First-principles data

Within DFT-PBEsol, CaLaScO$_4$ (calcium lanthanum scandium oxide) in I4mm, No. 107 (remark: doubtful) is found to have a hole mass (harmonic mean over directions) of 1.335 m_e.

Within DFT-PBE, HfTiO4 in P21 (+0.5% uniaxial strain along [100]) (remark: doubtful) is found to have a hole mass (harmonic mean over directions) of 2.951 m_e.

Zr$_3$Si$_3$N$_8$ in R3, No. 146 was studied in AM05, where its hole mass (harmonic mean over directions) equals 1.427 m_e.

Within DFT-PBE, SiO$_2$ in P6$_4$22, No. 181 (remark: doubtful) is found to have a hole mass (harmonic mean over directions) of 2.973 m_e.

ordered WS$_{1.25}$Se$_{0.75}$ in Pm, No. 6 (+1% biaxial strain in the (001) plane) was studied in PBE+D3(BJ), where its hole mass (harmonic mean over directions) equals 0.667 m_e, its energy relative to the unstrained cell equals 2.944 meV/atom and its mean in-plane stress, positive in tension equals 2.649 GPa.

Ba$_2$ZrTiO$_6$ (barium zirconium titanium oxide) in P4/mmm, No. 123 was studied in PBE+U (remark: doubtful), where its hole mass (harmonic mean over directions) equals 1.212 m_e.

Within PBEsol+D3(BJ), GaS (gallium sulfide) in R3m, No. 160 is found to have a hole mass (harmonic mean over directions) of 0.342 m_e.

Within DFT (LDA), MgZn$_2$O$_3$ (magnesium zinc oxide) in Cm, No. 8 (+2% biaxial strain in the (001) plane) is found to have a hole mass (harmonic mean over directions) of 0.715 m_e.

Within DFT (r2SCAN), ThTi$_2$O$_6$ (thorium titanium oxide) in C2/m, No. 12 (+1% uniaxial strain along [001]) is found to have a hole mass (harmonic mean over directions) of 1.334 m_e, an energy relative to the unstrained cell of 0.933 meV/atom and a uniaxial stress, positive in tension of 2.295 GPa.

Bi$_4$O$_4$Cl$_3$Br in Amm2, No. 38 (+3% biaxial strain in the (001) plane) was studied in vdW-DF2 (remark: doubtful), where its hole mass (harmonic mean over directions) equals 1.846 m_e.

Within DFT-PBE, Ba$_3$CdTa$_2$O$_9$ (barium cadmium tantalum oxide) in P$\bar{3}$m1, No. 164 (-0.75% biaxial strain in the (0001) plane) is found to have a hole mass (harmonic mean over directions) of 1.365 m_e, an energy relative to the unstrained cell of 1.428 meV/atom and a mean in-plane stress, positive in tension of -1.841 GPa.

Cs2Ni3P2I2 in Fmm2 (-1% biaxial strain in the (100) plane) was studied in DFT-PBEsol (remark: doubtful), where its hole mass (harmonic mean over directions) equals 2.752 m_e.